- cubic GaSb, -0.75% isotropic strain within the (110) plane: PET-OMAD-S (machine-learned potential) strain-induced change in total energy 1.012 meV per atom, average in-plane normal stress (+ tensile, − compressive) -0.750 GPa
- GeSi3 [Fmm2], +2% uniaxial strain parallel to [100]: GFN1-xTB (tight binding) strain-induced change in total energy 3.269 meV per atom, σ_uniaxial (tensile > 0) 2.157 GPa
- rock-salt CaTe, -1% isotropic strain within the (001) plane: r²SCAN strain-induced change in total energy 2.247 meV per atom, average in-plane normal stress (+ tensile, − compressive) -1.072 GPa
- GaBAs2 [P-4m2], -1.2% isotropic strain within the (001) plane: MACE-MPA-0 (machine-learned potential) strain-induced change in total energy 1.812 meV per atom, average in-plane normal stress (+ tensile, − compressive) -1.294 GPa
- marcasite-type FeSe2, +2% [001] uniaxial strain, lateral dimensions fixed: PET-OMat-S (machine-learned potential) strain-induced change in total energy 4.914 meV per atom, σ_uniaxial (tensile > 0) 4.609 GPa
- wurtzite AlN [P63mc], +3% biaxial strain in the (0001) plane: PET-OMAD-S (machine-learned potential) strain-induced change in total energy 23.85 meV per atom, average in-plane normal stress (+ tensile, − compressive) 11.50 GPa
- wurtzite ZnO [P63mc], +0.75% biaxial strain in the (0001) plane: PET-OMat-S+D3(BJ) (machine-learned potential) strain-induced change in total energy 0.869 meV per atom, average in-plane normal stress (+ tensile, − compressive) 1.519 GPa
- cubic Laves phase HfZn2, (001) biaxial strain, ε_∥ = +1.6%, ε_⊥ = 0: PET-OMat-S (machine-learned potential) strain-induced change in total energy 6.483 meV per atom, average in-plane normal stress (+ tensile, − compressive) 3.772 GPa
- rock-salt LiCl, +1.5% isotropic strain within the (110) plane: GGA-PBEsol strain-induced change in total energy 1.437 meV per atom, average in-plane normal stress (+ tensile, − compressive) 1.087 GPa
- LaAuGe [P63mc], -1.5% isotropic strain within the (0001) plane: GGA-PBE strain-induced change in total energy 5.667 meV per atom, average in-plane normal stress (+ tensile, − compressive) -2.264 GPa
- cubic HgF2, -1.6% uniaxial strain parallel to [111]: GGA-PBEsol strain-induced change in total energy 0.450 meV per atom, σ_uniaxial (tensile > 0) -0.464 GPa
- CaGaSiH [P3m1], -3% biaxial strain in the (0001) plane: r²SCAN strain-induced change in total energy 20.16 meV per atom, average in-plane normal stress (+ tensile, − compressive) -6.677 GPa